DFT results

## BaCu4As2 (R-3m, #166), Sn_As, 1 out of 8
rev-vdW-DF2 results
electronic density of states near the Fermi level (within about 0.4 eV): 0.309 states/eV per atom

## LiNbO2(11-20) (R3m, #160), thickness t = 8.7 Å
r2SCAN+D3(BJ) results
specific surface energy: 2.80 J m-2

## HfAuN, (010)-oriented film, ≈10-Å-thick layer with the outermost Au substituted by Ag, indices in the ordered crystal's lattice basis
DFT-PBEsol results
average nearest-neighbour interatomic distance: 2.286 angstrom
geometric thickness (center to center of the outermost atoms): 8.192 angstrom
nearest-neighbour distance from a substitution site to the rest of the slab: 2.738 angstrom

## K4In4AsP3 (P1)
PET-MAD-S 1.6+D3(BJ) (machine-learned potential) results
mean atomic volume: 28.9 Å3/atom

## Cr4PtRh11 (I4/mmm)
DFT (LDA) results
electronic density of states near the Fermi level (within about 0.4 eV): 1.056 states/eV per atom
spin polarization around the Fermi energy: 36.41 %
maximum local spin moment: 1.602 Bohr magnetons

## HfZr2S2Te2Se2 (Cm)
DFT-r2SCAN results
remark: doubtful: it includes the strain energy of another functional's geometry
E_f: -1.47 eV per atom

## β-InSe (P63/mmc), Ru substituting for In, 1 in 16
r2SCAN+D3(BJ) results
lattice parameter along the a axis: 4.011 angstrom
c-axis lattice parameter: 16.84 angstrom
average bond length at the dopant site (4 nearest neighbors): 2.453 angstrom
atomic volume change ΔΩ/Ω_0: -1.615 %

## Hf2Ta3Si4(010) (P2_1/c, #14), thickness t = 10.2 Å
HISS results
remark: doubtful: it includes the strain energy of another functional's geometry
specific surface energy: 2.83 J m-2

## Cd3S2Se(10-10) (P6_3mc, #186), thickness t = 10.9 Å
HSE12s results
computed energy gap: 2.20 eV

## TaRuCo(10-10) (P6_3/mmc, #194), thickness t = 3.6 Å
DFT-r2SCAN results
electronic density of states near the Fermi level (within about 0.2 eV): 1.152 states/eV per atom

## Sc3Se (Pnma, #62), La_Sc (14-fold site), 1 out of 24
rev-vdW-DF2 results
remark: doubtful: it includes the strain energy of another functional's geometry
ΔE_sub: 0.38 eV

## Au3Cu13 (Amm2)
DFT-HSE06 results
electronic density of states near the Fermi level (within about 0.4 eV): 0.231 states/eV per atom

## Mg4NbPd5(101) (P4/mmm, #123), thickness t = 8.7 Å
HSEsol results
work function φ: 3.82 eV

## Sc2Mn2CSi2 (I4/mmm, #139), Ti_Sc, 1 out of 10
DFT-r2SCAN results
electronic density of states near the Fermi level (within about 0.4 eV): 0.657 states/eV per atom
spin polarization around the Fermi energy: 0.80 %
total magnetization of the cell: 10.57 Bohr magnetons
maximum local spin moment: 1.498 Bohr magnetons

## TiPd2Zn (I4/mmm, #139), Zr_Ti, 1 out of 8
DFT-PBEsol results
remark: doubtful: the average over energy may be far from the value at the Fermi level itself, and can even change the other way
electronic density of states near the Fermi level (within about 0.4 eV): 0.713 states/eV per atom

## Rb2NaMnF6, (100)-oriented film, approximately 12 Å thick
HSE12 results
electron affinity: 3.35 eV